First-principles data

compound, symmetry, method, result
BaAgSb, P-6m2, HSE06, calculated least direct gap 1.42 eV; calculated band gap with spin-orbit coupling 0.19 eV; calculated least direct gap with spin-orbit coupling 1.30 eV
Na3LiBr4, Cmmm, HSE06, calculated least direct gap 5.61 eV; calculated band gap with spin-orbit coupling 5.42 eV; calculated least direct gap with spin-orbit coupling 5.42 eV
BaCaB2O5, P2_1/c, HSE06, calculated least direct gap 6.27 eV; calculated band gap with spin-orbit coupling 6.27 eV
Cs6Fe3Br14, P1, HSE06, calculated least direct gap 1.77 eV
RbYP2O7, P2_1/c, HSE06, calculated least direct gap 6.92 eV; calculated band gap with spin-orbit coupling 6.87 eV
Rb5TaTl2As4, Pnma, HSE06, calculated least direct gap 2.12 eV; calculated band gap with spin-orbit coupling 2.02 eV; calculated least direct gap with spin-orbit coupling 2.04 eV
CsPaH2Br8, P-1, HSE06, calculated least direct gap 3.46 eV; calculated band gap with spin-orbit coupling 3.24 eV; calculated least direct gap with spin-orbit coupling 3.24 eV
angelellite (Fe4O3(AsO4)2), P-1, GW (G0W0@r2SCAN), calculated least direct gap 2.65 eV; calculated band gap with spin-orbit coupling 2.60 eV; quasiparticle weight at valence top 0.69; quasiparticle weight at conduction bottom 0.63
SrGaSiH, P3m1, HSE06, calculated least direct gap 1.73 eV; calculated band gap with spin-orbit coupling 0.96 eV
Ge5TeSe4, C2/m, HSE06, calculated least direct gap 0.34 eV; calculated band gap with spin-orbit coupling 0.30 eV; calculated least direct gap with spin-orbit coupling 0.30 eV
AgTiF6, C2/m, HSE06, calculated least direct gap 3.14 eV
FrSeH, I4/m, r2SCAN+rVV10, calculated least direct gap 3.28 eV; calculated band gap with spin-orbit coupling 3.13 eV; calculated least direct gap with spin-orbit coupling 3.13 eV